First-principles data

GLLB-SC gives HgCd3S4 in P3m1 (on the lattice of HgZn3S4) a conduction-band effective mass of 0.15 m_e. rev-vdW-DF2 gives AgCs2F6Y in #225 a conduction-band effective mass of 0.48 m_e. GFN1-xTB (tight binding) gives 3R-S2W ((0001) biaxial strain, ε = -1.5%) a conduction-band effective mass of 0.75 m_e. DFT-PBE gives GeO8Zr3 in #115 a conduction-band effective mass of 0.35 m_e. DFT (LDA) gives ordered W0.75Mo0.25S2 in #44 ((010) biaxial strain, ε = +0.75%) (remark: doubtful) a conduction-band effective mass of 0.57 m_e. DFT-PBE gives Hf3N8Si3 in #166 a conduction-band effective mass of 0.50 m_e. revPBE gives La8N4S3Se3 in #6 a conduction-band effective mass of 0.89 m_e. DFT-PBEsol predicts that ordered W0.75Mo0.25O3 in #107 (under uniaxial strain of +1.6% in the [001] direction) (remark: doubtful) has a conduction-band effective mass of 0.23 m_e. DFT-PBEsol gives BaO6PbZr2 in #123 (under uniaxial strain of +1.6% in the [001] direction, other dimensions fixed) (remark: doubtful) a conduction-band effective mass of 0.89 m_e. PBEsol+D3(BJ) gives AlAsGa3P3 in #8 (remark: doubtful) a conduction-band effective mass of 0.35 m_e. GFN1-xTB (tight binding) gives 15R-CSi in #160 ((0001) biaxial strain, ε = +1.5%) a conduction-band effective mass of 0.56 m_e. In the lab, unstrained CSi (15R, R3m) shows an electron mass of 1 m_e. PBE+SOC predicts that Al3SbAs2 in P3m1 has a conduction-band effective mass of 0.10 m_e. PBE+D3 predicts that ordered In0.5Al0.5N in #8 has a conduction-band effective mass of 0.18 m_e. DFT (LDA) predicts that AlGaO3 in #160 has a conduction-band effective mass of 0.30 m_e. DFT-PBEsol gives O9Pb3SnTi2 in #99 a conduction-band effective mass of 0.77 m_e. AM05 predicts that GeLa2O7Si in #8 has a conduction-band effective mass of 0.52 m_e.